{"compound": "BaMgC2N4", "space_group": "P2/m, no. 10", "method": "r2SCAN meta-GGA", "remark": "doubtful: the cell and its end members may not have kept one structure", "alloy formation enthalpy from the R-3m parent compounds MgCN2 and BaCN2 [meV per atom]": 104.9}